Simulation summary

low-density non-crystalline InGaZnO4 (mass density 5.24 g/cm³), Zn atom (neighbours O at 1.97, 2.03, 2.05 and 2.10 Å; H at 1.76 Å; nearest metal Ga at 3.12 Å; 1.76 Å from the defect) at interstitial H (charge 0; as H on metal; nearest metals Zn at 1.7 Å, Zn at 1.8 Å, In at 3.0 Å, Zn at 3.1 Å and Ga at 3.5 Å)
functional: r2SCAN meta-GGA
remark: a learned potential made the glass; the structure isn't a minimum in HSE06; this form is never the stable one in HSE06
s-channel spin population in the atom's projector augmented-wave sphere: -0.013 electrons
atomic p spin population (PAW sphere): -0.005 electrons
n_d↑ − n_d↓ in the atom's PAW sphere: 0.080 electrons